Relaxed structures from a DFT study of S on Zn's site at the perfect screw dislocation in ZnS (F-43m)

They can include metastable forms and reference structures, such as a clean host or a free molecule. Learned potentials proposed many of the starting structures, and made any amorphous part.

The defect in the dipole's cell (S289Zn287), relaxed in r2SCAN:
576
Lattice="20.1315 -18.6379 1.9058 19.5898 18.6379 -1.9058 0 0 15.2456" pbc="T T T"
Zn 13.935 9.664 -0.759
S 13.932 11.998 -0.805
Zn 27.165 9.774 -0.704
Zn 24.964 6.647 -0.558
S 18.356 8.904 -0.582
S 24.967 8.981 -0.573
Zn 16.132 12.755 -0.56
S 22.769 5.848 -0.483
Zn 18.355 6.571 -0.521
Zn 20.551 9.699 -0.524
S 20.547 12.031 -0.459
Zn 22.74 12.832 -0.459
S 16.109 15.081 -0.393
Zn 22.781 3.517 -0.341
S 22.704 15.162 -0.26
Zn 18.292 15.888 -0.254
S 35.246 -0.49 0.065
S 1.914 -0.385 0.102
Zn 37.369 0.383 0.105
Zn 27.388 0.455 0.057
Zn 4.087 0.43 0.179
Zn 25.175 -2.657 0.323
Zn 11.926 -2.739 0.399
S 8.48 -0.344 0.388
S 4.036 2.751 0.425
S 29.62 -3.465 0.53
Zn 6.224 3.536 0.607
Zn 29.622 -5.791 0.739
Zn 32.591 3.482 0.713
S 6.221 5.862 0.66
S 32.708 5.82 0.81
S 31.849 -0.504 0.879
Zn 8.429 6.603 0.883
Zn 10.623 9.707 0.925
Zn 31.849 -2.835 0.984
Zn 9.79 -5.75 1.127
S 10.657 2.679 1.066
S 30.485 2.682 1.074
S 12.848 5.776 1.114
Zn 28.263 6.672 1.148
Zn 10.643 0.352 1.159
S 15.051 8.876 1.155
S 28.268 9.002 1.182
S 7.582 -6.53 1.309
Zn 12.866 3.44 1.276
S 26.067 5.882 1.34
Zn 15.051 6.545 1.261
Zn 17.247 9.664 1.315
Zn 23.857 9.739 1.343
S 9.808 -3.418 1.352
S 19.465 5.81 1.397
Zn 21.66 6.608 1.418
S 21.661 8.941 1.381
S 17.242 11.996 1.35
S 23.856 12.073 1.43
S 17.284 2.68 1.465
Zn 19.476 3.478 1.54
Zn 26.073 3.547 1.463
Zn 19.436 12.79 1.453
Zn 5.298 -2.66 1.604
S 15.134 -0.458 1.582
S 23.882 2.744 1.574
S 19.402 15.118 1.639
Zn 17.319 0.35 1.687
Zn 21.586 15.928 1.669
S 21.752 -0.388 1.81
Zn 33.917 0.328 1.816
Zn 23.939 0.414 1.817
S 38.374 -0.432 2.016
S 28.495 -0.295 1.962
Zn 0.822 0.391 2.037
S 19.665 -3.513 2.075
Zn 15.258 -2.763 2.081
Zn 21.852 -2.71 2.107
S 5.18 -0.356 2.072
S 17.587 -15.948 2.341
Zn 19.771 -15.143 2.298
S 17.513 -6.636 2.348
Zn 19.703 -5.839 2.292
S 13.085 -3.553 2.311
S 26.293 -3.466 2.26
Zn 28.455 -2.553 2.314
Zn 7.349 0.449 2.296
S 19.746 -12.818 2.418
Zn 21.939 -12.025 2.433
S 21.933 -9.696 2.422
Zn 17.519 -8.964 2.444
S 24.12 -6.579 2.366
Zn 36.005 3.43 2.359
Zn 15.32 -12.074 2.53
Zn 24.129 -8.908 2.49
Zn 26.319 -5.791 2.47
S 33.813 2.612 2.491
S 7.335 2.765 2.525
S 15.323 -9.743 2.579
Zn 13.102 -5.867 2.553
S 28.552 -9.7 2.675
S 30.74 -6.593 2.689
Zn 31.576 6.59 2.74
S 9.536 5.806 2.818
Zn 10.891 -8.899 2.883
Zn 9.539 3.472 2.927
Zn 29.375 3.509 2.898
S 11.729 8.9 2.857
S 10.897 -6.565 2.99
Zn 32.942 -5.851 2.974
S 32.924 -3.495 2.999
S 29.369 5.861 3.016
Zn 11.741 6.565 2.992
Zn 13.94 9.642 3.037
S 13.94 11.972 2.975
Zn 27.163 9.77 3.108
Zn 6.465 -5.772 3.242
S 11.814 -0.519 3.216
S 13.971 2.649 3.216
S 16.158 5.776 3.19
Zn 24.959 6.645 3.247
S 18.354 8.902 3.229
S 24.965 8.979 3.239
Zn 16.125 12.772 3.245
Zn 16.168 3.442 3.347
S 22.766 5.845 3.328
Zn 18.354 6.568 3.29
Zn 20.55 9.697 3.288
Zn 35.124 -2.764 3.412
Zn 8.599 -2.615 3.403
Zn 13.99 0.308 3.439
S 27.176 2.771 3.371
S 20.547 12.029 3.352
Zn 22.741 12.829 3.351
S 16.1 15.106 3.41
S 6.426 -3.437 3.466
S 20.585 2.71 3.464
Zn 22.774 3.513 3.462
S 22.705 15.159 3.549
S 18.443 -0.423 3.624
Zn 27.144 0.427 3.61
Zn 18.288 15.898 3.552
Zn 20.628 0.382 3.685
S 24.99 -0.378 3.777
S 34.969 -0.443 3.8
S 1.902 -0.393 3.927
Zn 37.189 0.349 3.895
S 16.368 -3.547 4.005
S 22.957 -3.493 4.044
Zn 18.549 -2.742 3.958
Zn 4.075 0.424 3.995
Zn 25.149 -2.695 4.113
S 20.87 -15.924 4.191
Zn 23.057 -15.121 4.242
S 20.804 -6.615 4.211
Zn 16.401 -5.87 4.25
Zn 22.997 -5.819 4.249
Zn 11.925 -2.741 4.21
S 8.48 -0.346 4.199
S 4.028 2.744 4.239
S 23.043 -12.794 4.341
Zn 18.618 -12.074 4.331
S 18.62 -9.741 4.347
Zn 20.814 -8.944 4.321
S 16.422 -12.872 4.413
S 25.236 -9.682 4.412
S 14.21 -6.651 4.447
S 27.426 -6.584 4.409
S 29.615 -3.463 4.358
Zn 6.218 3.527 4.42
Zn 25.24 -12.012 4.458
Zn 14.206 -8.978 4.498
Zn 32.735 3.431 4.463
S 6.214 5.853 4.473
Zn 27.44 -8.919 4.555
Zn 29.623 -5.805 4.559
S 32.694 5.772 4.61
Zn 8.422 6.589 4.695
Zn 10.613 9.674 4.736
S 11.997 -9.709 4.755
Zn 9.789 -5.753 4.939
Zn 31.803 -2.952 4.949
S 10.657 2.677 4.879
S 30.463 2.838 4.907
S 12.846 5.776 4.928
Zn 28.261 6.643 4.928
Zn 10.644 0.351 4.971
S 15.044 8.883 4.972
S 28.268 8.979 4.987
S 7.581 -6.533 5.122
Zn 12.866 3.439 5.088
Zn 15.049 6.549 5.074
Zn 17.242 9.666 5.123
S 9.808 -3.421 5.163
S 19.465 5.806 5.208
S 26.062 5.877 5.15
Zn 21.659 6.605 5.229
S 21.66 8.938 5.192
Zn 23.855 9.738 5.154
S 17.239 12 5.151
S 23.856 12.072 5.241
Zn 30.103 0.685 5.299
S 17.285 2.675 5.277
Zn 26.06 3.548 5.253
Zn 19.434 12.795 5.26
Zn 5.299 -2.663 5.414
S 15.135 -0.462 5.394
S 23.875 2.744 5.385
Zn 19.477 3.474 5.353
S 19.402 15.124 5.441
Zn 17.321 0.345 5.499
Zn 21.588 15.931 5.476
S 21.72 -0.397 5.626
Zn 23.892 0.42 5.644
S 28.202 -0.4 5.68
S 31.933 -0.629 5.783
S 38.288 -0.423 5.798
Zn 0.759 0.382 5.834
S 19.653 -3.522 5.888
Zn 15.257 -2.768 5.892
Zn 21.838 -2.719 5.92
S 5.182 -0.358 5.881
Zn 34.124 0.364 5.853
S 17.54 -15.97 6.149
Zn 19.737 -15.168 6.105
Zn 19.693 -5.848 6.104
S 13.084 -3.559 6.122
S 26.263 -3.479 6.074
Zn 7.35 0.448 6.107
S 19.728 -12.838 6.229
Zn 21.924 -12.04 6.243
S 21.922 -9.71 6.234
S 17.504 -6.647 6.16
S 24.105 -6.592 6.177
Zn 28.464 -2.722 6.201
Zn 15.308 -12.093 6.334
Zn 17.509 -8.977 6.254
Zn 24.119 -8.922 6.302
Zn 26.302 -5.813 6.284
S 33.823 2.639 6.338
S 7.334 2.763 6.337
S 15.312 -9.762 6.389
Zn 13.1 -5.874 6.364
S 28.541 -9.717 6.487
S 30.733 -6.631 6.504
S 9.534 5.805 6.631
Zn 31.592 6.586 6.551
Zn 10.887 -8.91 6.689
Zn 9.538 3.472 6.739
S 11.728 8.899 6.675
S 10.894 -6.574 6.8
Zn 32.967 -6.001 6.798
S 33.011 -3.692 6.806
S 29.367 5.888 6.832
Zn 11.74 6.565 6.807
S 13.947 11.96 6.835
Zn 29.317 3.581 6.883
Zn 13.941 9.632 6.873
Zn 27.163 9.767 6.909
S 11.818 -0.521 7.028
S 13.972 2.647 7.027
S 16.159 5.774 7
S 18.355 8.901 7.036
Zn 6.464 -5.772 7.053
S 22.766 5.844 7.141
Zn 18.355 6.567 7.1
Zn 24.958 6.644 7.06
S 24.964 8.977 7.05
Zn 20.55 9.698 7.097
Zn 16.139 12.751 7.06
Zn 35.14 -2.757 7.247
Zn 8.601 -2.616 7.213
S 27.151 2.771 7.184
Zn 16.169 3.439 7.158
S 20.548 12.031 7.158
Zn 22.741 12.832 7.16
S 16.125 15.078 7.23
S 6.428 -3.437 7.276
Zn 13.993 0.306 7.251
S 20.587 2.709 7.279
Zn 22.775 3.514 7.282
S 18.439 -0.425 7.442
S 22.709 15.162 7.354
Zn 18.305 15.889 7.37
Zn 20.621 0.381 7.511
Zn 27.111 0.465 7.538
S 24.971 -0.381 7.584
S 1.891 -0.388 7.711
S 16.365 -3.551 7.817
Zn 18.545 -2.745 7.772
S 35.02 -0.474 7.806
Zn 37.196 0.331 7.763
Zn 4.068 0.426 7.795
S 22.948 -3.496 7.857
Zn 25.137 -2.702 7.941
S 31.716 -0.624 7.893
S 20.849 -15.932 7.998
S 20.8 -6.617 8.023
Zn 11.926 -2.743 8.021
S 8.485 -0.347 8.008
S 4.027 2.747 8.046
Zn 16.436 -15.188 8.094
Zn 23.04 -15.132 8.051
Zn 18.619 -12.073 8.143
Zn 20.812 -8.947 8.133
Zn 16.399 -5.874 8.061
Zn 22.993 -5.823 8.064
S 16.419 -12.861 8.228
S 23.033 -12.804 8.151
S 18.617 -9.742 8.159
S 25.226 -9.693 8.224
S 27.409 -6.604 8.22
S 29.581 -3.523 8.178
Zn 6.217 3.532 8.229
Zn 25.23 -12.022 8.27
Zn 14.206 -8.983 8.309
S 14.208 -6.656 8.258
Zn 32.688 3.448 8.32
S 6.217 5.859 8.283
Zn 27.43 -8.935 8.367
Zn 29.611 -5.854 8.378
S 32.691 5.785 8.43
Zn 8.426 6.601 8.507
S 11.997 -9.716 8.561
Zn 31.8 -2.893 8.596
Zn 10.625 9.703 8.553
Zn 9.788 -5.754 8.749
S 10.658 2.676 8.69
S 12.848 5.773 8.739
Zn 10.647 0.35 8.782
S 30.449 2.79 8.759
Zn 28.252 6.673 8.756
S 15.055 8.868 8.791
S 28.267 8.998 8.796
S 7.581 -6.536 8.93
Zn 12.867 3.438 8.899
Zn 15.053 6.538 8.889
Zn 17.251 9.657 8.937
S 9.808 -3.422 8.974
S 19.465 5.808 9.02
S 26.064 5.878 8.963
Zn 21.659 6.607 9.043
S 21.659 8.941 9.003
Zn 23.855 9.74 8.966
S 17.253 11.987 8.967
S 17.286 2.678 9.091
Zn 26.059 3.551 9.105
S 23.854 12.074 9.052
Zn 19.443 12.789 9.073
Zn 5.303 -2.659 9.222
S 15.138 -0.46 9.208
S 23.88 2.74 9.202
Zn 19.479 3.476 9.168
Zn 17.324 0.348 9.318
Zn 30.218 0.563 9.282
S 19.422 15.117 9.254
Zn 21.602 15.932 9.286
S 21.731 -0.395 9.447
S 28.171 -0.379 9.475
Zn 23.907 0.416 9.483
S 38.351 -0.431 9.62
Zn 0.804 0.391 9.643
S 19.654 -3.52 9.701
Zn 15.259 -2.765 9.705
Zn 21.839 -2.717 9.738
S 5.185 -0.353 9.68
Zn 19.74 -15.166 9.921
Zn 19.694 -5.846 9.917
S 13.085 -3.556 9.933
S 26.267 -3.477 9.886
Zn 33.704 0.347 9.892
Zn 7.354 0.452 9.912
S 17.55 -15.975 9.967
S 19.729 -12.835 10.041
S 21.923 -9.707 10.045
S 17.505 -6.645 9.972
S 24.109 -6.588 9.99
Zn 28.464 -2.681 10.01
Zn 21.924 -12.038 10.055
Zn 17.51 -8.974 10.068
Zn 24.12 -8.918 10.114
Zn 26.308 -5.808 10.099
S 7.337 2.767 10.145
Zn 15.311 -12.09 10.157
S 15.312 -9.758 10.203
Zn 13.101 -5.87 10.174
S 33.815 2.673 10.166
S 28.551 -9.702 10.299
S 30.749 -6.598 10.321
S 9.538 5.81 10.441
Zn 31.594 6.606 10.377
Zn 10.891 -8.906 10.499
Zn 9.54 3.476 10.548
S 11.732 8.905 10.483
S 10.896 -6.571 10.609
Zn 32.957 -5.845 10.598
S 32.944 -3.504 10.578
S 29.367 5.922 10.642
Zn 11.743 6.571 10.616
S 13.946 11.985 10.604
Zn 29.337 3.613 10.699
Zn 13.94 9.656 10.665
Zn 27.162 9.776 10.725
S 11.816 -0.519 10.839
S 13.972 2.649 10.839
S 16.159 5.776 10.817
Zn 6.463 -5.77 10.862
S 31.609 -0.32 10.915
Zn 18.356 6.568 10.914
Zn 24.96 6.645 10.879
S 18.357 8.901 10.854
S 24.966 8.979 10.861
Zn 20.552 9.698 10.912
Zn 16.141 12.754 10.864
Zn 35.14 -2.772 11.037
Zn 8.599 -2.614 11.025
S 27.176 2.775 11.007
Zn 16.169 3.442 10.971
S 22.768 5.844 10.952
S 20.548 12.031 10.977
Zn 22.741 12.833 10.975
S 16.139 15.078 11.018
S 6.425 -3.434 11.087
Zn 13.992 0.309 11.062
S 20.592 2.711 11.093
Zn 22.782 3.513 11.103
S 22.707 15.164 11.174
Zn 18.317 15.894 11.171
S 18.452 -0.42 11.257
Zn 20.64 0.384 11.336
S 25.009 -0.369 11.417
Zn 27.164 0.458 11.4
S 1.926 -0.386 11.519
Zn 37.262 0.363 11.548
S 16.371 -3.544 11.63
Zn 18.552 -2.739 11.587
S 35.088 -0.466 11.565
Zn 4.095 0.433 11.604
S 22.96 -3.487 11.669
S 20.865 -15.924 11.809
S 20.807 -6.611 11.834
Zn 11.926 -2.74 11.833
Zn 25.151 -2.689 11.758
S 8.482 -0.343 11.819
Zn 16.436 -15.199 11.9
Zn 23.053 -15.12 11.862
Zn 20.816 -8.94 11.944
Zn 16.404 -5.866 11.874
Zn 22.999 -5.814 11.875
S 4.037 2.753 11.856
S 16.424 -12.863 12.042
S 23.044 -12.792 11.961
Zn 18.62 -12.068 11.955
S 18.622 -9.737 11.97
S 25.242 -9.674 12.035
S 27.445 -6.563 12.03
S 29.644 -3.423 11.976
Zn 6.225 3.538 12.039
Zn 25.241 -12.005 12.08
Zn 14.211 -8.97 12.122
S 14.213 -6.645 12.069
Zn 32.721 3.492 12.143
S 6.221 5.864 12.093
Zn 27.447 -8.901 12.177
Zn 29.648 -5.772 12.189
S 32.709 5.83 12.252
Zn 8.429 6.604 12.316
S 12.001 -9.697 12.374
Zn 31.819 -2.615 12.445
Zn 10.621 9.703 12.358
S 10.658 2.68 12.5
Zn 9.789 -5.751 12.559
Zn 10.645 0.354 12.592
S 30.481 2.917 12.577
S 12.848 5.78 12.55
Zn 28.254 6.678 12.579
S 15.044 8.891 12.598
S 28.267 9.007 12.609
S 7.58 -6.529 12.741
Zn 12.867 3.443 12.71
Zn 15.049 6.557 12.698
Zn 17.245 9.664 12.749
S 9.808 -3.419 12.785
Zn 30.399 0.659 12.75
S 19.467 5.809 12.832
S 26.068 5.877 12.775
S 21.662 8.941 12.816
Zn 23.858 9.74 12.778
S 17.242 11.996 12.782
S 17.286 2.678 12.901
Zn 26.083 3.544 12.932
Zn 21.661 6.608 12.854
S 23.857 12.075 12.865
Zn 19.435 12.792 12.888
Zn 5.301 -2.658 13.037
S 15.136 -0.458 13.018
S 23.893 2.743 13.017
Zn 19.478 3.478 12.978
Zn 17.322 0.349 13.125
S 19.406 15.121 13.074
Zn 21.59 15.934 13.104
S 21.768 -0.383 13.266
S 28.364 -0.304 13.287
Zn 23.962 0.419 13.329
S 38.401 -0.423 13.406
Zn 0.844 0.399 13.445
S 19.667 -3.509 13.513
Zn 15.26 -2.762 13.516
S 5.186 -0.352 13.5
Zn 34.131 0.413 13.525
Zn 21.854 -2.705 13.552
Zn 19.757 -15.153 13.731
Zn 19.704 -5.835 13.729
S 13.086 -3.552 13.745
S 26.299 -3.445 13.694
Zn 7.354 0.453 13.728
S 17.567 -15.956 13.778
S 17.514 -6.632 13.783
S 24.126 -6.572 13.798
Zn 28.493 -2.628 13.805
S 19.742 -12.823 13.851
Zn 21.936 -12.026 13.865
S 21.935 -9.695 13.855
Zn 17.521 -8.96 13.879
Zn 24.132 -8.903 13.924
Zn 26.324 -5.779 13.905
Zn 15.325 -12.067 13.968
S 15.324 -9.737 14.013
Zn 13.103 -5.866 13.987
S 31.994 -0.453 14.027
S 33.861 2.693 13.981
S 7.338 2.769 13.957
S 28.551 -9.7 14.107
S 30.748 -6.602 14.125
Zn 31.587 6.62 14.195
Zn 10.891 -8.897 14.314
S 9.538 5.812 14.252
S 11.73 8.91 14.294
S 10.897 -6.562 14.421
Zn 32.966 -5.898 14.397
S 32.994 -3.589 14.363
Zn 9.541 3.478 14.36
Zn 11.742 6.575 14.427
S 29.368 5.935 14.459
S 11.814 -0.517 14.65
S 13.971 2.65 14.649
Zn 29.378 3.615 14.594
S 16.159 5.777 14.621
Zn 6.465 -5.77 14.676
Zn 35.149 -2.795 14.83
Zn 8.598 -2.614 14.837
S 27.194 2.773 14.824
Zn 16.168 3.443 14.779
S 6.425 -3.434 14.901
Zn 13.99 0.31 14.872
S 20.59 2.714 14.9
S 18.447 -0.418 15.063
Zn 20.631 0.387 15.131
S 25.134 -0.339 15.23
S 16.372 -3.541 15.44
Zn 18.553 -2.737 15.395
S 22.983 -3.471 15.478
S 20.878 -15.918 15.619
S 20.82 -6.599 15.645
Zn 16.455 -15.162 15.718
Zn 23.064 -15.115 15.673
Zn 16.406 -5.863 15.685
Zn 23.014 -5.8 15.685
S 23.047 -12.788 15.773
Zn 18.638 -12.052 15.765
S 18.633 -9.722 15.781
S 25.239 -9.677 15.846
Zn 20.828 -8.929 15.755
S 27.428 -6.58 15.838
S 16.444 -12.834 15.852
Zn 25.244 -12.006 15.892
Zn 14.214 -8.966 15.935
S 14.215 -6.64 15.881
Zn 27.443 -8.912 15.987
S 12.003 -9.684 16.189
